Crystal; Symmetry; Functional; Remark; Result
NaGdZn6V16O48; P1, no. 1; r2SCANh; the magnetic order is undecided; "largest atomic moment 6.86 μB; magnetisation 0.09 T"
GdCu5In; R-3m, no. 166; r2SCAN; the magnetic order is undecided; "largest atomic moment 7.08 μB; magnetisation 0.79 T; size of the spin polarisation at Fermi level 4 %; lead of parallel spins over the best other order -2 meV per magnetic atom"
MgNb7V7AsO32; P1, no. 1; r2SCAN+U; the magnetic order is undecided; "largest atomic moment 1.43 μB; magnetisation 0.11 T; lead of parallel spins over the best other order -15 meV per magnetic atom"
Lu3ThV4O12; Pm; r2SCAN; -; "largest atomic moment 1.72 μB; magnetisation 0.00 T; size of the spin polarisation at Fermi level 0.00 %; lead of parallel spins over the best other order -12 meV per magnetic atom"
Cr3Nb5Se20; Pm; r2SCAN+rVV10; the magnetic order is undecided; "largest atomic moment 2.83 μB; magnetisation 0.17 T; size of the spin polarisation at Fermi level 1 %; lead of parallel spins over the best other order 0.0 meV per magnetic atom"
Ba24InSb7(BO3)8; P-3m1, no. 164; r2SCAN; -; "largest atomic moment 0.61 μB; magnetisation 0.00 T; lead of parallel spins over the best other order -3 meV per magnetic atom"
Y7Cu16TiO32; P1, no. 1; r2SCAN+U; the magnetic order is undecided; "largest atomic moment 0.64 μB; magnetisation 0.06 T; lead of parallel spins over the best other order 0.0 meV per magnetic atom"
CoTe3; Im-3; r2SCAN; -; "largest atomic moment 1.54 μB; magnetisation 0.16 T; size of the spin polarisation at Fermi level 98 %; lead of parallel spins over the best other order 55 meV per magnetic atom"